r2SCAN, with independent particles predicts that alpha-ThSi2-type LaSi2 (I41/amd) has a film extinction coefficient at 193 nm of 2.22, a Re(ñ) of the film at 193 nm of 1.35 and a thickness for OD 3 at 193 nm of 49 nm.
r2SCAN with the gap of HSE06, with independent particles predicts that KAgTa₂O₆ (R32, no. 155) has a film extinction coefficient at 193 nm of 1.20 and a Re(ñ) of the film at 193 nm of 2.48.
r2SCAN with the gap of HSE06, with independent particles gives NaCa₃Gd₄Ti₃Ta₄NbO₂₈ (P1, no. 1) a film extinction coefficient at 193 nm of 0.71 and a Re(ñ) of the film at 193 nm of 2.45.
r2SCAN with the gap of HSE06, with independent particles predicts that ordered Sr₂AlTa₀.₃₇₅Nb₀.₆₂₅O₆ (P4/mmm, no. 123) has a film extinction coefficient at 193 nm of 1.20 and a Re(ñ) of the film at 193 nm of 2.24.
r2SCAN with the gap of HSE06, with independent particles gives ordered AlTiTa₀.₆₂₅Nb₀.₃₇₅O₆ (Cm, no. 8) a film extinction coefficient at 193 nm of 1.17 and a Re(ñ) of the film at 193 nm of 2.26.
r2SCAN with the gap of HSE06, with independent particles predicts that ZnFe₂S₃ (Cmc2₁, no. 36) has a film extinction coefficient at 193 nm of 0.95 and a Re(ñ) of the film at 193 nm of 2.16.
r2SCAN, with independent particles gives MnNiSn (Cmcm, no. 63) a film extinction coefficient at 193 nm of 2.23, a Re(ñ) of the film at 193 nm of 1.59 and a thickness for OD 3 at 193 nm of 48 nm.
r2SCAN, with independent particles gives Pd₅GaBr₂ (I4/mmm, no. 139) a film extinction coefficient at 193 nm of 1.17 and a Re(ñ) of the film at 193 nm of 1.76.
r2SCAN+rVV10, with independent particles gives Hg2Ta3Se6 (P3m1) a film extinction coefficient at 193 nm of 2.02, a Re(ñ) of the film at 193 nm of 1.83 and a thickness for OD 3 at 193 nm of 53 nm.
r2SCAN with the gap of HSE06, with independent particles gives ordered ScGaTi₂Ta₀.₂₅Nb₀.₇₅SbO₁₂ (Cm, no. 8) a film extinction coefficient at 193 nm of 1.14 and a Re(ñ) of the film at 193 nm of 2.21.
r2SCAN with the gap of HSE06, with independent particles predicts that MgAu₂O₄ (I4₁/a, no. 88) has a film extinction coefficient at 193 nm of 1.38 and a Re(ñ) of the film at 193 nm of 2.02.
r2SCAN with the gap of HSE06, with independent particles gives ReAlGe (P4/nmm) a film extinction coefficient at 193 nm of 3.70, a Re(ñ) of the film at 193 nm of 2.98 and a thickness for OD 3 at 193 nm of 26 nm.
r2SCAN with the gap of HSE06, with independent particles predicts that ZnGaAlS4 (I-4) has a film extinction coefficient at 193 nm of 1.42 and a Re(ñ) of the film at 193 nm of 3.07.
r2SCAN, with independent particles gives BaReOs₃Si₄ (Cm, no. 8) a film extinction coefficient at 193 nm of 1.92, a Re(ñ) of the film at 193 nm of 1.95 and a thickness for OD 3 at 193 nm of 55 nm.
r2SCAN+rVV10, with independent particles gives Ta5SiSb2 (I4/mcm) a film extinction coefficient at 193 nm of 2.21, a Re(ñ) of the film at 193 nm of 2.23 and a thickness for OD 3 at 193 nm of 47 nm.
r2SCAN+rVV10, with independent particles gives Hg3Te2S (Imm2) a film extinction coefficient at 193 nm of 1.90 and a Re(ñ) of the film at 193 nm of 1.90.
r2SCAN with the gap of HSE06, with independent particles gives MgPdF₆ (P312, no. 149) a film extinction coefficient at 193 nm of 0.57 and a Re(ñ) of the film at 193 nm of 2.32.
r2SCAN with the gap of HSE06, with independent particles gives Ga₂Al₄S₉ (Cc, no. 9) a film extinction coefficient at 193 nm of 1.22 and a Re(ñ) of the film at 193 nm of 2.98.